A15 Mo3Os [Pm-3n], (110) surface
functional: r2SCAN meta-GGA
surface energy: 3.19 J/m²

(112) tetragonal LiCd8Be6AlTe16 surface [P-4]
functional: r²SCAN+rVV10
surface energy: 0.44 J/m²

(001) tetragonal SmOsGe surface [I4/mmm]
functional: r2SCAN meta-GGA
surface energy: 0.52 J/m²

(210) cubic MgIr2Al surface [Fm-3m]
functional: r2SCAN meta-GGA
surface energy: 2.49 J/m²

(111) orthorhombic In3AlO6 surface [Pnma]
functional: r2SCAN meta-GGA
surface energy: 1.29 J/m²

(100) orthorhombic Si5O4N4 surface [Pca21]
functional: r2SCAN meta-GGA
surface energy: 2.21 J/m²

(101) tetragonal LiInO2 surface [I41/amd]
functional: r2SCAN meta-GGA
surface energy: 0.94 J/m²

(103) tetragonal PtSnGe2As4 surface [I-42m]
functional: r²SCAN+rVV10
surface energy: 0.51 J/m²

(001) monoclinic AlNbO3 surface [Cm]
functional: r2SCAN meta-GGA
remark: may be polar
surface energy: 1.32 J/m²

(10-1) monoclinic Mn2Ni3Ga surface [C2/m]
functional: r2SCAN meta-GGA
surface energy: 1.75 J/m²

(0001) hexagonal Zr4SbN3 surface [P63/mmc]
functional: r2SCAN meta-GGA
surface energy: 0.91 J/m²

(310) orthorhombic Ba2BeSb2 surface [Ibam]
functional: r²SCAN+rVV10
surface energy: 0.55 J/m²

(310) Pu2C3-type Y2C3 surface
functional: r²SCAN+rVV10
surface energy: 1.43 J/m²

SrPbIn2Ge8N14 [P1], (110) surface
functional: r2SCAN meta-GGA
surface energy: 1.62 J/m²

YPd5Hg2 [I4/mmm], (116) surface
functional: DFT-LDA
surface energy: 1.42 J/m²

In4Ga2O9 [Cmcm], (001) surface
functional: r2SCAN meta-GGA
remark: may be polar
surface energy: 1.35 J/m²